First-principles data

1. TiNb₂AlC₂ (space group P6₃/mmc, #194): PBEsol+DMFT largest persistent d-electron local moment in the paramagnet 0.061 μB, largest instantaneous d-electron local moment 1.685 μB, mass enhancement m*/m 1.071
2. TiSn₂S₂Te₂Se₂ (space group C2/m, #12): PBEsol+DMFT largest persistent d-electron local moment in the paramagnet 0.102 μB, largest instantaneous d-electron local moment 1.481 μB, mass enhancement m*/m 1.041